Simulation summary

compound	space group	theory	effective mass of electrons along the crystallographic b axis [m0]	effective mass of electrons at an angle of 4° to the normal of the ab plane [m0]
MgMn2I6	#12	r2SCAN+U+rVV10	0.50	48